Q: What does DD-PBE0 on HSE06 geometries give for fluorine on the carbon site next to nitrogen on the carbon site (F_C–N_C) in 4H-SiC (4H polytype, charge -1, spin 1/2, on the hexagonal site of C and the quasi-cubic site of C, about C1 symmetry, nucleus: C with 4 Si at 1.87 to 1.93 Å, 4.71 Å from the atom with the most spin)?
A: The isotropic ¹³C hyperfine coupling constant is 36.0 MHz, the dipolar part of the ¹³C hyperfine interaction, (A∥ − A_iso)/2 is 3.62 MHz and the atomic spin population (Voronoi partitioning) is 0.046 electrons.